Simulation summary

Task: estimate the revTPSS result for Mn2Pt3 (space group I4/mmm) (remark: not the ground state).
Answer: magnetization M 1.8 μB per atom

Q: What does MACE-MPA-0 (machine-learned potential) give for Li3Pt4Mn (space group Pmmm)?
A: The atomic volume is 14 Å³ per atom.

Task: estimate the r²SCAN result for Bi2Ca5O2 (space group P4/mmm).
Answer: hole eff. mass (directional harmonic avg.) 0.222 m₀

Q: What does r2SCAN+rVV10 give for D022 Al3V (+3.6% [100]/[001] shear strain)?
A: The mean density of states in a window of roughly ±0.2 eV centred on EF is 0.214 states/eV per atom, the avg. Fermi velocity vF is 2.036 10⁵ m/s, the strain energy is 6.844 meV/atom and the shear stress τ is 4.258 GPa.

Task: estimate the HSE06 result for HfRu4Ge3 (space group Pmmm).
Answer: mean density of states in a window of roughly ±0.2 eV centred on EF 0.128 states/eV per atom

Q: What does rev-vdW-DF2 give for Pt2TaS2Se4 (space group P3m1) (using the TaSn2S2Se4 cell parameters)?
A: The mean density of states in a window of roughly ±0.2 eV centred on EF is 0.301 states/eV per atom.

Task: estimate the HSEsol result for ordered Hg0.75Zn0.25S (space group Amm2) (Ima2 configuration).
Answer: calculated band gap 0.8 eV

Q: What does r²SCAN give for Ni3AgSb2Bi (space group Cm)?
A: The atomic volume is 18 Å³ per atom.

Task: estimate the LDA result for Pb4GeSe5 (space group I4) (remark: doubtful: it includes the strain energy of another functional's geometry).
Answer: ΔEf -0.5 eV per atom

Q: What does EAM (force field) give for Cu7Co (space group Fm-3m) (remark: not the ground state)?
A: The lowest Γ-point phonon frequency excluding acoustic modes (imaginary reported as negative) is 105.8 cm^-1.

As measured, Al6C3N2 (R-3m) has a = 3.248, c = 40.03 Å (15R) and a density of 3.076 g/cm³ (X-ray density, X-ray diffraction).
Task: estimate the r²SCAN result for Al6C3N2 (space group R-3m).
Answer: unit-cell parameter a 3.253 Å, c lattice constant 40.22 Å, ρ 3.053 g cm⁻³, average nearest-neighbor distance 1.897 Å, minimum first-shell distance around Al 1.814 Å and largest Al–ligand distance in the first coordination shell 2.007 Å

Task: estimate the PBEsol result for MnHf4 (space group Ibam) (+1% (001) biaxial strain).
Answer: calculated band gap 0.0 eV